When an O atom (bonded to 2 In and 1 Ga; 3.63 Å from the defect) at an O vacancy (charge +2; the missing O was bonded to 2 In and 1 Ga; nearest metals Ga at 1.9 Å, In at 2.2 Å, In at 2.2 Å, In at 3.4 Å and In at 3.8 Å) in amorphous In-Ga-Zn oxide (In:Ga:Zn = 3:1:1) is calculated with LAK on r2SCAN geometries (remark: such values missed their lab check; a learned potential made the glass; includes a lasting rearrangement of the glass), the ¹⁷O QCC (C_Q) is 4.56 MHz.
We ran LAK on r2SCAN geometries on an O atom (bonded to 1 In and 2 Ga at 1.81 to 2.27 Å) in amorphous InGaZnO4 cooled from the melt at 270 K/ps (no defects, quench #3) (remark: such values missed their lab check; a learned potential made the glass) and found that its ¹⁷O QCC (C_Q) is 4.27 MHz.
When an O atom (bonded to 4 In; 3.71 Å from the defect) at an O vacancy (charge +2; the missing O was bonded to 4 In; nearest metals In at 2.2 Å, In at 2.4 Å, In at 2.4 Å, In at 2.7 Å and In at 4.0 Å) in a-In2O3 is calculated with HSE06 on r2SCAN geometries (remark: such values missed their lab check; a learned potential made the glass), the ¹⁷O QCC (C_Q) is -1.87 MHz.
When an O atom (bonded to 2 Ga and 2 Zn at 1.85 to 2.13 Å) in amorphous InGaZnO_x (In/Ga/Zn molar ratio 1/3/6) (no defects, quench #1) is calculated with r2SCAN with semicore states (remark: such values missed their lab check; a learned potential made the glass), the ¹⁷O QCC (C_Q) is -3.64 MHz.